Calculated properties

1. magnesium nickel gallium oxide (Mg17Ni8Ga9O17) (space group #123): DFT-r2SCAN enthalpy of formation -2.06 eV atom⁻¹